Task: estimate the GFN1-xTB (tight binding) result for α-Sn (-3% biaxial strain in the (001) plane, other dimensions held).
Answer: energy relative to the unstrained cell 25.55 meV/atom and mean in-plane stress, positive in tension -4.226 GPa